Computed values

LAK on r2SCAN geometries gives a Zn atom (neighbours O at 2.00, 2.01, 2.02, 2.19 and 2.45 Å; H at 1.72 Å; nearest metal Ga at 2.95 Å; 1.72 Å from the defect) at interstitial H (charge 0; as H on metal; nearest metals Zn at 1.7 Å, Zn at 1.8 Å, Ga at 3.2 Å, Ga at 3.3 Å and Ga at 3.3 Å) in a-GaZnO (Ga:Zn = 1:1) (remark: a learned potential made the glass; the structure isn't a minimum in HSE06; this form is never the stable one in HSE06) a s-like net spin within the atom's PAW radius of -0.009 electrons, an atomic p spin population (PAW sphere) of -0.003 electrons and a local d spin magnetization in the PAW sphere of 0.099 electrons. HISS gives interstitial C near the interface of SiO2 on 4H-SiC(11-20) (0.9 Å into the amorphous SiO2 from interface 1, bonded to 1 C + 1 O at charge +2, bonded to 1 O at charge -2, Fermi level at the VBM of 4H-SiC, against graphite) (remark: one site in one model; not checked against measurements) a ΔHf (q = +2) of -0.14 eV. r²SCAN predicts that an In atom (neighbours O at 2.04, 2.10, 2.14, 2.15 and 2.23 Å; nearest metal Ga at 3.01 Å; 4.62 Å from the defect) at an O vacancy (charge +1; the missing O was bonded to 1 In and 2 Ga; nearest metals Ga at 1.8 Å, Ga at 1.8 Å, In at 2.5 Å, Ga at 3.0 Å and Zn at 3.2 Å) in a-In–Ga–Zn–O with cation ratio In:Ga:Zn = 1:3:2 (remark: not checked against measurements; a learned potential made the glass; this method's Ga and In couplings were 30 to 70% too small in two measured radicals; the isotropic part lacks core polarization; this form is never the stable one in HSE06) has an A_iso(¹¹⁵In) of 36.9 MHz, a principal ¹¹⁵In hyperfine coupling constant of least magnitude of 35.5 MHz, an A_mid(¹¹⁵In) (hyperfine principal value of intermediate magnitude) of 35.7 MHz and a ¹¹⁵In HFCC (largest-magnitude principal component) of 39.4 MHz. HSE06 on r2SCAN geometries predicts that an O atom (neighbours Ga at 1.88 Å (which has 4 O), Ga at 1.94 Å (4 O), Ga at 2.15 Å (5 O); 2.92 Å from the defect) at an O vacancy (charge +1; the missing O was bonded to 3 In and 1 Ga; nearest metals Ga at 1.9 Å, In at 2.3 Å, In at 2.6 Å, In at 2.6 Å and Ga at 3.2 Å) in amorphous In-Ga-Zn oxide (In:Ga:Zn = 1:4:1) (remark: not checked against measurements; a learned potential made the glass; this form is never the stable one in HSE06) has a ¹⁷O isotropic hyperfine coupling constant of -61.6 MHz, a smallest-magnitude principal component of the oxygen-17 hyperfine interaction of -51.7 MHz, a principal value of A(¹⁷O) with the second-largest magnitude of -51.9 MHz and a principal ¹⁷O HFCC (largest in magnitude) of -81.2 MHz. r²SCAN gives InAs (F-43m) with Si on 3.7% of the As sites (6.6×10²⁰ cm⁻³) (periodic array of neutral dopants, at the undoped r2SCAN+rVV10 lattice) (remark: not checked against measurements) a change in the Fermi level's distance below the VBM on including SOC (rigid bands of the undoped host holding as many holes) of 0.097 eV. r2SCAN on r2SCAN+rVV10 geometries gives one CH4 molecule in amorphous SiO2 network (diffusion bottleneck of a single cell, in an Si9O9 ring, centered 2.05 Å from the closest atom of the guest-free glass, closest contact d(H–O) = 1.96 Å) (remark: not checked against measurements; a learned potential made the glass) a permeation energy barrier ΔE_perm (top of the easiest pathway through the glass, with the free gas as zero) of 1.80 eV and an energy barrier for diffusion along the easiest path through the glass (highest point minus lowest-energy site) of 1.94 eV. harmonic transition-state theory on r2SCAN+rVV10//rev-vdW-DF2 gives the reaction Ti(N(CH3)2)3(NH2)(Cp)* + H* → Ti(N(CH3)2)2(NH2)(Cp)* + HN(CH3)2* on N/Ti-terminated TiN(100) (remark: the same calculation in rev-vdW-DF2 missed its lab check on barriers; the saddle is only one stage's, and another may be higher; DFT didn't follow the whole path) a log10 of the forward rate constant in s⁻¹ at 200 °C, per site at unit coverages of 1.2, a log10 of the forward rate constant in s⁻¹ at 300 °C, per site at unit coverages of 3.3, a log10 of the forward rate constant in s⁻¹ at 400 °C, per site at unit coverages of 4.8 and a lg(k_rev/s⁻¹) at 300 °C, site-normalised, unit coverages of -12.1. PBEsol on HSE06 geometries predicts that C on Si's site next to a vacancy of Si in diamond cubic Si in Fd-3m (charge -1, spin 1/2, about Cs symmetry, nucleus: Si with 3 Si at 2.37 to 2.49 Å, 3.66 Å from the atom with the most spin, mean of 2 alike) (remark: the isotropic part lacks core polarization) has an isotropic hyperfine interaction with the ²⁹Si nucleus of -29.2 MHz and an anisotropic HF interaction constant b for ²⁹Si (defined by A∥ = a + 2b) of -1.90 MHz. ωB97M-V/C-PCM//B3LYP-D4 predicts that OH⁻-mediated Si–Sn bond scission in the SiGeSn model cluster Si(OH)3-SnH3 in water (3 additional explicit water molecules, 1 M etchant, associative mechanism) (remark: this method missed its lab check) has a relative Gibbs energy of the pre-reactive complex (25 °C, separated reactants as zero) of -20.3 kJ mol⁻¹, a G_rel of the Si–O bond-forming, H-transfer transition state TS1 (25 °C, zero at separated reactants) of 25.7 kJ mol⁻¹, a Gibbs free energy of the first intermediate (adduct) relative to the separated reactants at 25 °C of 1.0 kJ mol⁻¹, a Gibbs free energy of TS2 (Si–Sn bond cleavage) relative to the separated reactants at 25 °C of 12.2 kJ mol⁻¹, a Gibbs free energy change at 25 °C from the separated reactants to the second intermediate, with the bond broken and a new group bonded to the central atom of -94.2 kJ mol⁻¹ and a G_rel of the 3rd TS (H transfer, T = 25 °C, zero at separated reactants) of -43.7 kJ mol⁻¹. B2GP-PLYP-D3(BJ)//ωB97X-D3(BJ) predicts that the gas-phase dissociation SnH3(SMe) → SnH3 + SMe (remark: not checked against measurements) has an energy required to break the bond at T = 0 K of 2.91 eV. r2SCAN+rVV10 predicts that the point defect Ru_Mo in 3R-MoS2 (remark: this charge state isn't settled) has a ruthenium Bader net charge at a total defect charge of 0 of 0.61 e and a ruthenium Bader net charge at a total defect charge of -1 of 0.62 e. PW6B95-D3(BJ)//ωB97X-D3(BJ) predicts that the reactant complex of the gas-phase reaction MoO2Br2 + SiH3NHSiH3 → MoO2(N(SiH3)2)Br + HBr (singlet; second reactant: a molecular model of an imide bridge; surface modeled: silicon nitride) (remark: not checked against measurements) has a ΔH_298 with respect to the isolated reactants of -35.8 kJ mol⁻¹. HSE06-D3(BJ) on r2SCAN+rVV10 geometries predicts that a 4-layer stack of InSe in AbbA CaaC AbbA BccB stacking (registry given bottom first, anions in caps) (remark: not checked against measurements) has an out-of-plane potential difference (top minus bottom, in vacuum) of 0.6 mV and a perpendicular 2D polarization P⊥ (positive from bottom to top) of 0.005 pC/m. LDA on r2SCAN+rVV10 geometries gives a free-standing (001) film of 6 cation layers cut from polar orthorhombic (Pca21) Hf0.5Zr0.5O2 (polar axis c, Hf and Zr in alternate planes, bare, faces named by its polarization as cut) (remark: not checked against measurements) a parent-crystal ΔE vs. bulk monoclinic (P21/c) of 43.9 meV per cation. RPBE on r2SCAN+rVV10 geometries gives one Mo atom on free-standing graphene with a divacancy whose 4 rim atoms each carry one H (remark: the same calculation in r2SCAN+rVV10 missed its lab check) a ΔETS for atom permeation, referenced to the gas-phase atom of 2.09 eV and a saddle-point energy for permeation through the sheet, relative to an adatom on the pristine sheet of 1.91 eV. optB88-vdW//rev-vdW-DF2 predicts that the formation of solid niobium from NbF5(g) and 5/3 SiH3CH3(g) with release of 5/3 SiF3CH3(g) and 5/2 H2(g) (remark: this method missed its lab check, putting depositions too far uphill) has an electronic reaction energy ΔEr of -2.02 eV, a ΔrG at 200 °C, pi = 1 bar for every gas of -2.71 eV, a ΔrG at 300 °C, pi = 1 bar for every gas of -2.84 eV and a ΔrG at 400 °C, pi = 1 bar for every gas of -2.98 eV. transition-state theory on r2SCAN+rVV10 predicts that one Kr atom in amorphous SiOCN containing 11 atomic percent hydrogen (modeled as Si40O40N18C10H14) (at the diffusion bottleneck of one supercell, ring containing 9 Si, 6 N and 3 O, centred 1.64 Å from the nearest atom of the undistorted network, closest approach Kr···H 2.42 Å) (remark: not checked against measurements; the glass is a bond-switching model; may hold only below about 10^4 Pa; uncertain by an order of magnitude or more; a real film may be far more permeable) has a log10 permeability coefficient (mol m⁻¹ s⁻¹ Pa⁻¹) for that cell at 25 °C, dilute gas of -40.5. ωB97M-V//ωB97X-D3(BJ) gives the gas-phase dissociative electron attachment e⁻ + AlMe2(acac) → AlMe(acac) + CH3⁻ (acac: acetylacetonato) (remark: not checked against measurements) a reaction threshold energy from thermochemistry at 0 K of 3.84 eV. r2SCAN+rVV10 gives the band of the bend of NH bonded to two Si (the lower in wavenumber of 2 such; one mode per cell) at the reacting site before the step N-H* + SiMe2(NMe2)2 → N-SiMe2(NMe2)* + HNMe2 on NH2/NH-terminated β-Si3N4(0001) (6.0 NH2 nm⁻², 6.0 NH nm⁻²) (1.5 nm² supercell) (remark: such values missed their lab check in r2SCAN+rVV10; less sure, as it couples to atoms that were held) a harmonic wavenumber of 772 cm^-1. r2SCAN-D4/SMD//B3LYP-D4 predicts that the aqueous cleavage of the Ga-N bond of [Ga(OH)3-NH2]⁻ (a cluster model of GaN in an alkali) by acid hydrolysis with H3O⁺ (3 additional explicit water molecules, 1 M etchant, hydrolysis) (remark: this method missed its lab check; includes the metal's uptake of water; the metal may hold too few waters) has a relative Gibbs energy of the pre-reactive complex (25 °C, separated reactants as zero) of -101.4 kJ mol⁻¹, a free energy change from the separate reactants to the Ga-N bond-breaking transition state at 25 °C of -64.9 kJ mol⁻¹ and a Gibbs free energy change from the separated reactants to the product complex at 25 °C of -102.9 kJ mol⁻¹. HISS predicts that the Zn-for-In substitution with H introduced near the bixbyite In2O3(001)/amorphous Al2O3 heterointerface (3.9 Å away from interface 1, within the bixbyite In2O3) (remark: one site in one model; a metastable level in HSE06; the same calculation in HSE06 missed its lab check) has a position of the +2/+1 defect level above the bixbyite In2O3 valence band maximum of 1.35 eV and a position of the +1/0 defect level above the bixbyite In2O3 valence band maximum of 0.64 eV. rev-vdW-DF2//r2SCAN+rVV10 predicts that the reaction Mg(PMe3)* + 2 Cl* → Mg vacancy + MgCl2(PMe3)(g) at a top Mg atom (originally bonded to 5 Cl) on MgCl2(10-14) (1.56 nm² cell) (remark: not checked against measurements) has a desorption energy of the etching product of 3.02 eV. r²SCAN gives the +2 charge state of a peroxide created by self-trapping of holes in a-In-Zn-O (In-to-Zn ratio of 1 to 1) (localized within a few Å of an O site at the valence band maximum, originally coordinated by two Zn (1.91, 1.95 Å) and one In (2.09 Å), Fermi level at the CBM, referenced to the pristine film) (remark: a learned potential made the glass; not checked against measurements, and a related check on crystals missed; one site in one model; the holes would rather be in the valence band) a charged-state formation energy (q = +2) of 2.67 eV. ωB97M-V//ωB97X-D3(BJ) gives the gas-phase electron-impact dissociative ionization ZrH3(SH) + e⁻ → H⁺ + ZrH2(SH) + 2e⁻ (remark: not checked against measurements) a reaction threshold energy from thermochemistry at 0 K of 16.50 eV. HSE predicts that Sn on Ga's site next to a vacancy of Ga in InGaZnO4 in P2/m (Ga and Zn ordered in rows, charge -1, spin 1/2, about C1 symmetry, nucleus: O with 1 Ga at 1.88 Å and 1 Zn at 1.99 Å, with the most spin) (remark: this charge is never the stable one) has an a_iso(¹⁷O) of -46.1 MHz, a ¹⁷O dipolar hyperfine coupling T (A∥ = a_iso + 2T) of -123 MHz, an electric quadrupole interaction constant eQV_zz/h of O-17 of -13.4 MHz, a quadrupolar asymmetry parameter ηQ of 0.45, a spin-up minus spin-down electron count in the atom's Voronoi cell of 0.817 electrons and a spin-up minus spin-down s occupation in the atom's PAW sphere of 0.012 electrons. LAK on r2SCAN geometries predicts that an O atom (bonded to 1 In, 1 Ga and 1 Zn; 3.53 Å from the defect) at an O vacancy holding two H (charge +2; as one H on metal and a hydroxyl; the missing O was bonded to 1 In, 2 Ga and 1 Zn; nearest metals Zn at 1.8 Å, In at 2.0 Å, Ga at 2.4 Å, Ga at 2.8 Å and Ga at 3.2 Å) in a-In–Ga–Zn–O with cation ratio In:Ga:Zn = 1:2:1 (remark: such values missed their lab check; a learned potential made the glass; includes a lasting rearrangement of the glass) has a ¹⁷O QCC (C_Q) of 5.47 MHz. RPBE on rescaled rev-vdW-DF2 geometries gives diffusion of N toward the bulk at the Al/Ir-terminated IrAl(110) surface (N coverage 2.0 atoms/nm², from the most stable surface site to the most stable subsurface site up to 2.15 Å deep) (remark: not checked against measurements) an energy barrier for the entire pathway, neglecting zero-point vibrational energy of 2.19 eV. r2SCAN with semicore states predicts that a Zn atom (bonded to 4 O at 1.92 to 2.01 Å) in amorphous Ga-Zn oxide (Ga:Zn = 1:5) (defect-free, quenched sample 1) (remark: such values missed their lab check; a learned potential made the glass; the sign means little, as η is near 1) has a ⁶⁷Zn NQCC (C_Q) of -15.5 MHz. GGA-PBEsol gives Co at the coincidence interface of Ru(0001) with bcc Ta(110) (one solute atom per 0.76 nm², matched at 6:5 surface cells, rotated by 19.5°, Ta strained by 0.2% and -1.8%) (remark: not checked against measurements; an idealized interface, with no sites tried inside the Ta) a ΔE_seg for the most stable segregation site, bulk Ru substitutional reference (negative = attractive) of -0.23 eV. r2SCAN-D4//ωB97X-D3(BJ) predicts that the gas-phase dissociative ionization e⁻ + nOctSH → CH2CH2CH2CH2CH2CH2SH⁺ (rearranged) + C2H5 + 2 e⁻ (parent molecule: 1-octanethiol) (remark: not checked against measurements) has a reaction threshold energy from thermochemistry at 0 K of 8.79 eV. r2SCAN+rVV10//rev-vdW-DF2 predicts that the reaction CH3CH2CH2CH3* → CH3CH2CH2CH2* + H* on Al-terminated γ-TiAl(110) (remark: not checked against measurements; the slab's lower magnetic state isn't used) has a ΔE_rxn (species adsorbed separately) of 0.22 eV. LC-ωPBE-D3(BJ)/SMD//B3LYP-D4 predicts that the cleavage of the Si–N bond of Si(NH2)2-NH in cyclic Si(NH2)2NH(SiH2NH), a cluster model for silicon nitride, by aqueous OH⁻ (3 additional explicit water molecules, 1 M etchant, associative mechanism) (remark: this method missed its lab check; the change with temperature is unreliable; ωB97M-V's Si-N barriers are far below those from measured etch rates) has a log10 of the per-bond transition state theory rate in s⁻¹ at 80 °C in 1 M etchant of 2.2.